MoReS₃Te (space group Pmn2₁, No. 31) / rVV10 / density of states within about 0.4 eV of the Fermi level 0.620 states/eV per atom / shear modulus (Hill average) 27.14 GPa / Young's modulus (Hill average) 68.61 GPa / Poisson's ratio (Hill average) 0.264
C₃Hf₂Mo₂(001) slab (space group C2/m, No. 12), 15.6 Å thick layer / rev-vdW-DF2 / density of states within about 0.2 eV of the Fermi level 0.507 states/eV per atom
Sr3CaZn2 (space group P4/mmm), neutral Ca vacancy, 24-atom cell, from the pure elements / r2SCAN+SOC / defect formation energy 1.02 eV
NiRuSi₂Sr (space group I4̄m2, No. 119) / DFT-PBEsol / volume 16.8 Å³ per atom
Mg₃Ru(100) slab (space group I4/mmm, No. 139), 8.2 Å thick layer / hybrid DFT (HSE06) / density of states within about 0.2 eV of the Fermi level 0.427 states/eV per atom
La₂Ni₂PSb (space group P6̄m2, No. 187) / OFR2 / density of states within about 0.4 eV of the Fermi level 0.572 states/eV per atom
CaCuPdZn(112̄0) slab (space group R3m, No. 160), 8.5 Å thick layer / DFT (r2SCAN) / mean distance to the nearest neighbour 2.578 Å / distance between the film's outermost nuclei 6.405 Å / shortest distance between two atoms 2.469 Å
LaSeO3F (space group P-1) / SevenNet-0 (machine-learned potential) / volume 19.9 Å³ per atom
Nb₅Se₄ (space group I4/m, No. 87), substitutional Ca on the Nb site (12-fold site), 1/15 substitution / DFT (r2SCAN) / density of states within about 0.4 eV of the Fermi level 0.510 states/eV per atom
diniobium carbide (space group P3̄m1, No. 164), substitutional Ge on the Nb site, 1/18 substitution / DFT (r2SCAN) / density of states within about 0.4 eV of the Fermi level 0.367 states/eV per atom
Al₃AuCa₃Ge₂ (space group P31m, No. 157), neutral Ca-site vacancy, pure-element reservoirs, 27-atom supercell / DFT-PBEsol / defect formation energy 2.82 eV
Ge₄Ni₄Pt₃ (space group P3m1, No. 156), substitutional Fe on the Pt site (14-fold site), 1/9 substitution / DFT-PBEsol / density of states within about 0.4 eV of the Fermi level 0.504 states/eV per atom / spin polarisation near the Fermi level -2.32 % / largest spin moment on one atom 1.614 μB
filled skutterudite Ge₁₂LaPt₄, neutral Ge antisite on the Pt site, 34 atoms/cell / r2SCAN+SOC / density of states within about 0.4 eV of the Fermi level 0.383 states/eV per atom
N₂TeU₂(101) slab (space group I4/mmm, No. 139), 7.3 Å thick layer / PBEsol+SOC / density of states within about 0.2 eV of the Fermi level 1.742 states/eV per atom / largest spin moment on one atom 1.650 μB / largest orbital moment on one atom, in size 2.533 μB
Te₄TiZr (space group P2/m, No. 10), substitutional Na on the Zr site, 1/4 substitution / hybrid DFT (HSE06) / density of states within about 0.4 eV of the Fermi level 0.311 states/eV per atom
GaO₄ScZn (space group R3m, No. 160), substitutional P on the O site (next to 3 Sc and 1 Zn), 1/16 substitution / SevenNet-l3i5 (machine-learned potential) / substitution energy 5.65 eV
Ba3Sn2O7 (space group P2/m) / HSE12 / calculated widest gap near the Fermi level 4.040 eV / calculated gap between filled and empty levels 4.040 eV
Al₄CuLa₂Pd₃ (space group P4̄m2, No. 115), substitutional Li on the Cu site, 1/4 substitution / MACE-MPA-0 (machine-learned potential) / substitution energy 0.30 eV
MgCd2ZnO4 (space group P2/m), neutral Cd-on-Zn antisite, 32-atom cell, from the pure elements / hybrid DFT (HSE06) / defect formation energy 0.95 eV
HgK₄P₂(112̄0) slab (space group R3̄m, No. 166), 5.6 Å thick layer / PBE0@PBE / calculated smallest direct gap 1.778 eV
Ti4Mo4C3N5 (space group P3m1), W substituting for Mo (site 2 of 4), 8.33% W / SG4 / density of states within about 0.4 eV of the Fermi level 0.507 states/eV per atom
AlGa₂InP₄(112̄0) slab (space group P3m1, No. 156), 9.8 Å thick layer / DFT (r2SCAN) / electron affinity 3.82 eV
Sc3Pd2Al3Si (space group P-62m), (10-10) surface, 18.4 Å film / hybrid DFT (HSE06) / density of states within about 0.2 eV of the Fermi level 0.290 states/eV per atom
BrClH₄Hg₂N₂ (space group Pmm2, No. 25) / HSE06+D3 (remark: doubtful: two programs disagree under rev-vdW-DF2) / mean distance from Cl to its 2 nearest neighbours 2.383 Å